* Nb4Ag3 (space group P6/mmm, hexagonal): DFT (r2SCAN) (remark: without LO-TO splitting) highest optical phonon frequency at Γ 298 cm-1